Simulation summary

1. SiO2/Si(001) under 1.5% biaxial compressive strain, Si atom (bonded to 3 Si at 2.34 to 2.37 Å; 2.2 Å from the defect's centre; 3.3 Å into the Si from the interface) at a Si vacancy (charge 0; 2.1 Å into the Si from the interface) in a stack: r²SCAN ΔSCF on HSE06 geometries (remark: atoms' shifts narrowly missed their lab check; one small model of the interface; the frozen core made Si's shifts 12% too large in test molecules) Si 2p core-level shift relative to the mean binding energy inside defect-free Si -0.81 eV
2. nitrided SiO2 on the polar faces of 4H-SiC, Si atom (bonded to 2 O at 1.65 to 1.69 Å, 1 N at 1.76 Å and 1 C at 1.90 Å; 1.9 Å from the defect's centre; 2.1 Å into the amorphous SiO2 from the interface at the Si face (0001) of 4H-SiC) at an O vacancy (charge +1; spin moment 1 μB; 2.0 Å into the amorphous SiO2 from the interface at the Si face (0001) of 4H-SiC) in a stack: r²SCAN ΔSCF on HSE06 geometries (remark: atoms' shifts narrowly missed their lab check; one small model of the interface; the mean of any spin-split line; atoms move off their sites; the carrier is trapped on other atoms nearby; the frozen core made Si's shifts 12% too large in test molecules) XPS binding-energy shift of Si 2p from the same atom's defect-free value -0.46 eV